Calculated properties

SiBiTe3, neutral Te on the Bi site (Te_Bi) in a sheet, 30-atom cell
functional: HISS
calculated widest gap near the Fermi level: 1.268 eV
net spin moment of the cell: 1 μB
largest spin moment on one atom: 0.365 μB